Calculated properties

r²SCAN gives BiCuIn2 (space group No. 160) a cell parameter a of 4.386 Å, a c-axis length of 17.81 Å, a mass density of 8.431 g/cm^3, a mean distance to the closest neighbouring atom of 2.741 Å, a shortest Bi–neighbor distance in the first coordination shell of 2.794 Å and a longest Bi–neighbour distance in the first coordination sphere of 3.224 Å.